formula  symmetry  theory  free-carrier plasma energy without interband screening [eV]  minimum Drude plasma frequency over polarization directions [eV]  lowest-energy plasmon [eV]  negative of the ratio of the real to the imaginary part of the permittivity at 633 nm  solar absorptance of an opaque sample [%]  fraction of daylight transmitted by a 10-nm-thick film [%]
RhCuZn4  Cmcm  r²SCAN  5.67  5.22  14.18  0.54  33  32
La2Pt9Al16  Immm  r²SCAN  4.04  2.22  16.46  0.05  42  30